Computed values

w-BN (P63mc), +0.75% shear strain between [11-20] and [0001] / revPBE / electron effective mass m*: 0.42 m_e
Zr2N2S (P-3m1), +2% biaxial strain in the (0001) plane / PBE / electron effective mass m*: 0.46 m_e
Li2InGaTe4 (I-4, No. 82) / PBEsol / electron effective mass m*: 0.21 m_e
half-Heusler ScNiSb (F-43m), at 7.5 GPa / LDA (VWN) / electron effective mass m*: 0.79 m_e
InAlN2 (Pmc2_1, No. 26) / LDA / electron effective mass m*: 0.18 m_e
carbon (Fd-3m, No. 227), (001) plane strained biaxially by -1.6% / r²SCAN / electron effective mass m*: 0.38 m_e; vs observed: unstrained C (diamond, Fd-3m): electron mass = 0.386 m_e (single crystal, conductivity, time-resolved cyclotron resonance)
Al4NAs3 (I-42m, No. 121) / PBEsol / electron effective mass m*: 0.17 m_e
InGaBN3 (Imm2, No. 44) / PBEsol / electron effective mass m*: 0.18 m_e
GaAl3Sb4 (P-4m2, No. 115) / PBE+D3(BJ) / electron effective mass m*: 0.14 m_e
InAl3P4 (P-4m2), on the lattice of InGa3P4 / PBEsol / electron effective mass m*: 0.32 m_e
NaNCO (R3m), +1% biaxial strain in the (0001) plane / r²SCAN / electron effective mass m*: 0.63 m_e
Ca3NSb (Pm-3m), +0.8% uniaxial strain along [001] / PBEsol / electron effective mass m*: 0.14 m_e
2H-stannic sulfide (P-3m1, No. 164), (0001) plane strained biaxially by -2% / LDA / electron effective mass m*: 0.36 m_e
perovskite KZnF3 (Pm-3m) / LDA / electron effective mass m*: 0.44 m_e
YScGa2N4 (P4mm, No. 99) / LDA (remark: doubtful) / electron effective mass m*: 0.24 m_e
HfNiGe (F-43m, No. 216) / PBE / electron effective mass m*: 0.64 m_e
GaAlP2 (P-4m2, No. 115), (001) plane strained biaxially by +1% / WC / electron effective mass m*: 0.28 m_e
GaAl2N3 (I-4m2, No. 119) / PBEsol (remark: doubtful) / electron effective mass m*: 0.38 m_e
AlBN2 (R3m, No. 160) / PBE / electron effective mass m*: 0.43 m_e
AlB2N2P (I-4m2, No. 119) / PBEsol / electron effective mass m*: 0.33 m_e
HfSiC2 (P3m1, No. 156), (0001) plane strained biaxially by +0.8% / revPBE / electron effective mass m*: 0.36 m_e
wurtzite beryllium telluride / LDA (remark: doubtful) / electron effective mass m*: 0.36 m_e
wurtzite AlN (P63mc), at 3 GPa / PBE+D3(BJ) / electron effective mass m*: 0.31 m_e
Li8Se3O (Pm-3m, No. 221) / PBEsol / electron effective mass m*: 0.43 m_e
nitratine (nitrate of soda) (R-3c, No. 167), under an applied pressure of 5 GPa / LDA / electron effective mass m*: 2.72 m_e
normal spinel magnesium gallium oxide / GLLB-SC / electron effective mass m*: 0.35 m_e
zinc blende aluminum monophosphide, (001) plane strained biaxially by -0.5% / PBE+D3 / electron effective mass m*: 0.33 m_e
MgZnSe2 (P3m1, No. 156) / PBEsol / electron effective mass m*: 0.13 m_e
rock salt strontium monoxide, (001) plane strained biaxially by +2.25% / LDA / electron effective mass m*: 0.50 m_e; vs observed: unstrained SrO (Fm-3m): electron mass = 0.77 m_e (polaron, Hall mobility)
rock salt strontium monosulfide, (001) plane strained biaxially by +0.75% / PBEsol (remark: doubtful) / electron effective mass m*: 0.41 m_e
GaAlN2 (P3m1, No. 156) / PBEsol / electron effective mass m*: 0.24 m_e
zinc-blende GaP (F-43m), at 1 GPa / vdW-DF2 (remark: doubtful) / electron effective mass m*: 0.31 m_e; vs observed: GaP (F-43m): electron mass = 0.25 m_e (n-type, cyclotron mass, B along [100], pulsed-field cyclotron resonance)